PBE0 run on InAl5P6 (P3m1) finished: computed widest band gap in the vicinity of the Fermi level = 2.453 eV, computed gap between the highest occupied and lowest unoccupied levels = 2.453 eV
HSE06@PBE run on LiCaN(010) (#62), film 3.6 angstroms in thickness finished: CBM depth below vacuum = 2.06 eV
RPBE run on LiIr (P-6m2), (11-20) surface, 7.9 Å film (remark: doubtful: it includes the strain energy of another functional's geometry) finished: surface formation energy = 1.67 J/m^2
PBEsol run on ZnCdIn4Se8 (C2) finished: electron effective mass = 0.09 m_0
PBE+D3(BJ) run on Si2CGe (#115), neutral Li_i defect, periodic cell with 32 atoms finished: density of states within about 0.4 eV of the Fermi energy = 0.179 states/eV per atom
LDA run on NbWSSe3 (#6), Cl_Se defect (site 1 of 6), 16.7% Cl doping (remark: doubtful) finished: density of states within about 0.4 eV of the Fermi energy = 0.273 states/eV per atom
SevenNet-0 (machine-learned potential) run on Hg2ZnSTe2 (Imm2) finished: polycrystalline shear modulus in the Voigt-Reuss-Hill approximation = 9.56 GPa, E_VRH = 26.51 GPa, Poisson's ratio (Voigt–Reuss–Hill average) = 0.387, longitudinal acoustic velocity (polycrystalline average) = 2.768 km/s, transverse sound velocity vt of the polycrystalline aggregate = 1.189 km/s, Debye temperature derived from elastic moduli = 127.5 K
MACE-MPA-0+D3(BJ) (machine-learned potential) run on rhombohedral moly disulfide, free-standing 2D crystal, 1-layer-thick film finished: cleavage energy Ecl = 0.59 J/m^2